Calculated properties

When gaseous Ge(OH)(hfac)⁻ (doublet, anion of: (hexafluoroacetylacetonato)(hydroxo)germanium) is calculated with ωB97X-D3(BJ), the minimum Ge–O distance between central atom and ligand is 1.831 Å, the longest Ge–O distance from the central atom to a ligand is 1.938 Å, the θ_min(O–Ge–O) is 91 deg and the widest O–Ge–O angle is 96 deg.

When gaseous [Ge(OiPr)2]2 is calculated with PBE0-D3(BJ), the r_min(Ge–O), centre to ligand is 1.795 Å, the r_max(Ge–O), central atom to ligand is 2.007 Å, the IAO partial charge of the central Ge atom is 0.77 e, the central-atom Ge charge from Bader charge analysis is 1.33 e and the spacing between the two central atoms is 3.175 Å.

When gaseous Ge(acac)2 (acac: acetylacetonato) is calculated with PBE0-D3(BJ), the r_min(Ge–O), centre to ligand is 1.951 Å, the r_max(Ge–O), central atom to ligand is 2.171 Å, the IAO partial charge of the central Ge atom is 0.84 e and the central-atom Ge charge from Bader charge analysis is 1.41 e.